According to GGA-PBEsol, a substitutional W impurity at the Mo site (W_Mo) in rhombohedral HfZr₂MoC₄ (R3m, no. 160) (1 in 4) (remark: doubtful: the cells may differ in a second way, such as a distortion that only some of them made, so their differences needn't come from the stated change) has a substitution energy of -0.1 eV.

At the HSE level, the (110) surface of MoPt (Pmma) (5.8 Å film) (remark: doubtful: it includes the strain energy of another functional's geometry) shows an E_surf of 3.1 J/m2.

At the HISS level, the (100) surface plane of tetragonal CeCu₂Si₂ (I4/mmm, no. 139) (8.1 Å film) (remark: doubtful: the average over energy may be far from the value at the Fermi level itself, and can even change the other way) shows a density of states within about 0.2 eV of the Fermi energy of 0.522 states/eV per atom.

At the GGA-PBEsol level, a neutral Ga-on-Sb antisite (Ga_Sb) in monoclinic Ga₃AlP₂Sb₂ (C2, no. 5) (32-atom cell, from the pure elements) (remark: doubtful) shows an energy of formation of 1.5 eV.

According to r²SCAN, tetragonal Mg₂AgInSe₄ (I4̄2m, no. 121) has a calculated VBM–CBM gap of 1.7 eV.

At the r²SCAN level, a substitutional As impurity at the O site (As_O) (2-fold site) in monoclinic InSeO₃F (P2₁/m, no. 11) (1 in 12) shows a total spin moment ms of the cell of 1 Bohr magnetons and a maximum site-projected spin moment of 0.433 Bohr magnetons.

According to r2SCAN+SOC, a substitutional vanadium impurity at the Ti site in cubic Ti₃Pt (Pm3̄n, no. 223) (1 in 24) (remark: doubtful: it includes the strain energy of another functional's geometry) has a substitution energy of 0.2 eV.

According to r²SCAN, the (101) surface plane of tetragonal Zr₂TiGe₂ (P4/mbm, no. 127) (11.6 Å film) has an average nearest-neighbor distance of 2.657 Å, a film thickness measured between the outermost atomic centers of 10.80 Å and a shortest interatomic contact of 2.529 Å.

According to MS-PBEl, Pd4Cd5 (I4/mmm) has a density of states within about 0.4 eV of the Fermi energy of 0.347 states/eV per atom.

At the r²SCAN level, hexagonal Hf₄GaSnN₂ (P6̄m2, no. 187) shows a density of states within about 0.4 eV of the Fermi energy of 0.338 states/eV per atom.

According to PET-OMat-S (machine-learned potential), a neutral vacant In site (Va_In) (site 1 of 4) in monoclinic In₄Ga₃P₇ (Cm, no. 8) (42-atom cell, from the pure elements) has an energy of formation of 3.6 eV.

According to LDA, the (010) surface of Ge5S2Se2Te (Cm) (7.8 Å film) has an electron affinity of 4.3 eV.

According to MS-B86bl, monoclinic Cs₂BaCd₂S₄ (C2/m, no. 12) (remark: doubtful: it includes the strain energy of another functional's geometry) has a ΔEf of -1.2 eV/atom.

According to TASK, a neutral vacant Cl site (Va_Cl) (site 1 of 3) in triclinic HMnCl₃ (P1̄, no. 2) (30-atom cell) (remark: not the ground state) has a total spin moment ms of the cell of 29 Bohr magnetons and a maximum site-projected spin moment of 4.629 Bohr magnetons.

According to r²SCAN, a neutral vacant Al site (Va_Al) (site 3 of 3) in tetragonal NbRu₅NiAl₅ (I4̄m2, no. 119) (24-atom cell) has a mean outward NN displacement Δr around the defect of -0.042 Å and a maximum host-atom displacement of 0.086 Å.

At the PET-MAD-S 1.6 (machine-learned potential) level, Ta2MoO6 (P42/mnm) shows a min. optical phonon freq. at Γ (imag. as negative) of 79.17 cm⁻¹.